formula & case & method & remark & initial-state Bader charge of O (no core hole) [e] & net Bader charge of the core-ionized oxygen atom, core-hole charge included [e] & initial-state O 1s CLS range over like atoms (max − min) [eV] \\
\hline
hydroxylated monoclinic HfO2(001), with 7.6 bridging OH per nm² & surface O atom (bonded to 2 Hf, and to Hf of the adsorbate; 0.7 Å below the adsorbate-free surface's top heavy atom; one of 2 alike) beside the adsorbed product of the step O-Hf(NMe2)3* + H2O → O-Hf(NMe2)2(OH)* + HNMe2 (earlier: Hf(NMe2)4 binds at O-H and loses NMe2 as HNMe2), coverage 0.95 per nm² & r²SCAN on r²SCAN+rVV10 geometries & the product may have lower forms & -1.32 & -0.80 & 0.32 \\